DFT results

amorphous HfO2 with 6.7 OH per nm², surface Hf atom (bonded to 6 O, and to F of the adsorbate; 3.3 Å below the adsorbate-free surface's top heavy atom) beside intact adsorbed CH2F2, coverage 0.84 per nm²; HSE06 ΔSCF on r2SCAN+rVV10 geometries (remark: its lab check passed, but had no case like this; one small patch, and a learned potential made the glass; less sure for a transition metal in a compound); core-level Hf 4f7/2 binding-energy shift (relative to the substrate's own line): 0.37 eV